* Sn₂Fe₃Cr₃ (P6̄m2, No. 187), +1% uniaxial strain along [0001]: PET-OMat-S (machine-learned potential) ΔE vs. the undeformed cell 0.894 meV atom⁻¹, σ (uniaxial, tension positive) 2.037 GPa
* Nb₂CN (P4/mmm, No. 123), +1% biaxial strain in the (001) plane, other dimensions held: r²SCAN (remark: doubtful) ΔE vs. the undeformed cell 5.142 meV atom⁻¹
* Ti₄CuLiS₈ (F4̄3m, No. 216), -2% uniaxial strain along [111]: r²SCAN ΔE vs. the undeformed cell 2.275 meV atom⁻¹, σ (uniaxial, tension positive) -2.015 GPa
* MnFePtNi (P4mm), -2.4% biaxial strain in the (110) plane: MACE-MPA-0 (machine-learned potential) ΔE vs. the undeformed cell 14.66 meV atom⁻¹, average in-plane stress (σxx + σyy)/2 (tensile > 0) -7.652 GPa